PBEsol predicts that Ba2OPo (P4/nmm, #129) has a total (electronic + ionic) dielectric constant of 17.7.
r2SCAN gives La2Zr2O7 (P21, #4) a total (electronic + ionic) dielectric constant of 29.7. Experimentally, La2Zr2O7 (Fd-3m) has a static permittivity of 25 (ceramic).